Computed values

Formula	System	Functional	Result
gaseous Ni(C11H17O2)2 (C11H17O2 has SMILES C=CCCCCC(C(C)=O)=C(C)[O-])	from the crystal with space group P2/c, 2 formula units per primitive cell	r2SCAN on an unrelaxed geometry taken from a crystal	S = 1 − S = 0 energy difference 83 kJ mol⁻¹
gaseous Mn(C9H9S)(CO)3	from the crystal with space group P21/m, 2 formula units per primitive cell	r2SCAN on an unrelaxed geometry taken from a crystal	S = 1 − S = 0 energy difference 162 kJ mol⁻¹; S = 2 − S = 0 energy difference 438 kJ mol⁻¹